Formula  Symmetry  System  Theory  Least direct gap by G0W0 from HSE06 with spin-orbit coupling [eV]  Excess of the least direct gap over the band gap by G0W0 from HSE06 with spin-orbit coupling [eV]
orthorhombic Ba2In2O5  -  start: HSE06  G₀W₀@HSE06 (with r2SCAN's spin-orbit coupling added)  2.96  0.00
Bi2Ge2S5  P-3m1  start: HSE06  G₀W₀@HSE06 (with r2SCAN's spin-orbit coupling added)  0.90  0.08